formula; system; theory; remark; result
the reaction Ru(acac)2* + O* → Ru(CH3C(O)CHC(CH2)O)(acac)* + OH* on Ru(10-11); acac: acetylacetonate; harmonic transition-state theory on RPBE//rev-vdW-DF2; -; "log10 of the forward rate constant in s⁻¹ (200 °C, per site at unit coverages) -0.6; log10 of the forward rate constant in s⁻¹ (300 °C, per site at unit coverages) 1.6; log10 of the forward rate constant in s⁻¹ (400 °C, per site at unit coverages) 3.2; log10 of the backward rate constant in s⁻¹ (300 °C, per site at unit coverages) 4.3"
loss of one H atom from adsorbed CHCCH to the Mo(111) surface, leaving CHCC* and H*; -; harmonic transition-state theory on r²SCAN+rVV10//rev-vdW-DF2; the same calculation in rev-vdW-DF2 missed its lab check on barriers; "log10 of the forward rate constant in s⁻¹ (200 °C) 8.1; log10 of the forward rate constant in s⁻¹ (300 °C) 9.1; log10 of the forward rate constant in s⁻¹ (400 °C) 9.8; log10 of the backward rate constant in s⁻¹ (300 °C, per site at unit coverages) 4.1"